Computed values

ZrNbO$_{4}$ (Pmmm, no. 47) was studied in SevenNet-0 (machine-learned potential), where its incompressibility equals 200 GPa. Within MACE-MPA-0 (machine-learned potential), Pt$_{2}$CoAl$_{4}$ (P4/mmm, no. 123) is found to have an incompressibility of 157 GPa. Cu$_{2}$Zn$_{3}$Ga$_{3}$ (R32, no. 155) was studied in r²SCAN, where its incompressibility equals 100 GPa. Within GGA-PBEsol, Ta$_{5}$W$_{4}$Co (P4/mmm, no. 123) is found to have an incompressibility of 258 GPa. Within r²SCAN, BiGaCl$_{6}$ (R$\bar{3}$, no. 148) (lattice fixed to that of BiAlCl$_{6}$) is found to have an incompressibility of 34 GPa. Within SevenNet-l3i5 (machine-learned potential), CaLaCd (I4mm, no. 107) (remark: doubtful: it relaxed to a cell whose proportions differ from the given one's by over 8%) is found to have an incompressibility of 31 GPa. Within LDA, LiHF$_{2}$ (R$\bar{3}$m, no. 166) is found to have an incompressibility of 62 GPa. Within GGA-PBEsol, ordered Hg$_{0.25}$Cd$_{0.75}$S$_{0.75}$Te$_{0.25}$ (P3m1, no. 156) is found to have an incompressibility of 54 GPa. rock-salt GaAs (Fm$\bar{3}$m, no. 225) was studied in GFN1-xTB (tight binding), where its incompressibility equals 68 GPa. Experimentally, GaAs (cubic, F-43m) has a bulk modulus of 75 GPa. Within r²SCAN, Lu$_{3}$CP (Cmcm, no. 63) (lattice fixed to that of Sc$_{3}$CP) is found to have an incompressibility of 163 GPa. Within PET-OMat-S (machine-learned potential), Fe$_{2}$V$_{2}$O$_{7}$ (C2/c, no. 15) is found to have an incompressibility of 75 GPa. TaCu$_{3}$Al (Cmcm, no. 63) was studied in r²SCAN, where its incompressibility equals 174 GPa. Within rVV10, Ca$_{6}$SO$_{2}$Cl$_{6}$ (P$\bar{3}$1m, no. 162) is found to have an incompressibility of 31 GPa. Within PET-MAD-S 1.6 (machine-learned potential), ordered AlP$_{0.4}$As$_{0.6}$ (I$\bar{4}$m2, no. 119) is found to have an incompressibility of 72 GPa. Within EAM (force field), TiW$_{2}$Mo$_{4}$Al (R$\bar{3}$m, no. 166) (R$\bar{3}$m ordering, 50% unlike pairs) is found to have an incompressibility of 204 GPa. Within r²SCAN, Li$_{2}$HgGeS$_{2}$Se$_{2}$ (Fmm2, no. 42) is found to have an incompressibility of 39 GPa. Within SevenNet-l3i5+D3(BJ) (machine-learned potential), AgSe2O5 (C2/c) is found to have an incompressibility of 20 GPa. AgPd$_{2}$Zn (P4/mmm, no. 123) (initialized in the P4/mmm phase) was studied in PET-MAD-S 1.6 (machine-learned potential), where its incompressibility equals 124 GPa. Within r²SCAN, Mo3Rh (Pm-3n) is found to have an incompressibility of 280 GPa. Mn$_{2}$Fe$_{5}$Zn (I4/mmm, no. 139) was studied in GGA-PBEsol (remark: doubtful), where its incompressibility equals 191 GPa. Within GGA-PBEsol, MnRh$_{5}$Ag$_{2}$ (I4/mmm, no. 139) (remark: not the ground state) is found to have an incompressibility of 207 GPa. C$_{6}$H$_{17}$PN$_{2}$O$_{5}$ (P$\bar{1}$, no. 2) was studied in rVV10 (remark: doubtful: the cell isn't fully relaxed), where its incompressibility equals 21 GPa. PtAgO2 (P2/m) was studied in SevenNet-0 (machine-learned potential), where its incompressibility equals 106 GPa. Within PET-OMat-S (machine-learned potential), CaMoMnP$_{2}$ (I$\bar{4}$m2, no. 119) is found to have an incompressibility of 51 GPa.